{"formula": "methylated amorphous SiO2 (a model of SiOCH), with 2.8 Si-CH3 and 1.4 OH per nm²", "case": "reaction O-H* + HfCpCl3 → O-Hf(C5H5)Cl2* + HCl (HfCpCl3 = trichloro(cyclopentadienyl)hafnium), 1.45 nm² cell", "xc": "r2SCAN+rVV10", "remark": "one patch of a glass that a learned potential made; the slab may have a lower form", "Bader charge of the reacting O atom at the transition state [e]": -1.49, "Bader charge of the reacting H atom at the transition state [e]": 0.49, "Bader charge of the reacting Hf atom at the transition state [e]": 2.41, "Bader charge of the reacting Cl atom at the transition state [e]": -0.56}